First-principles data

We ran LAK on r2SCAN geometries on an O atom (bonded to 1 In, 1 Ga and 1 Zn; 3.42 Å from the defect) at interstitial H (charge -1; as a hydroxyl; nearest metals Zn at 2.2 Å, Zn at 2.3 Å, Ga at 2.4 Å, In at 2.7 Å and In at 3.0 Å) in amorphous-phase InGaZnO4 (remark: such values missed their lab check; a learned potential made the glass; it may ionize in a larger cell; metals trap two of the electrons, and in HSE06 such forms are almost never as stable as charge +1; includes a lasting rearrangement of the glass) and found that its ¹⁷O QCC (C_Q) is 3.90 MHz.